DFT results

Within r2SCAN, AcCd₂Al₂ (I4/mmm, no. 139) is found to have a density of 6.93 g/cc, an energy relative to competing phases of -29 meV/atom, an atomisation energy per atom of 2.95 eV/atom and a density of states at the Fermi energy of 0.28 per eV per atom.
Within Boltzmann equation in r²SCAN+rVV10, Cd2SbAs (Pca21) is found to have a ratio of κ_L in the most conductive direction to that in the least conductive at room temperature (Boltzmann transport, r²SCAN) of 1.25, a lowest directional κ_L at room temperature (r2SCAN, phonon BTE) of 1.00 W/(m·K), a r2SCAN BTE mode-averaged phonon linewidth normalized by frequency at room temperature of 3.90 % and an orientation-averaged phonon thermal conductivity at room temperature from r²SCAN Boltzmann transport calculations of 1.09 W/(m·K).